## the reaction SiI2N(C(CH3)(NCH3))(CH3)* → SiIN(C(CH3)(NCH3))(CH3)* + I* on Si-terminated CoSi2(111)
RPBE//rev-vdW-DF2 results
Ea from the adsorbed reactant: 0.20 eV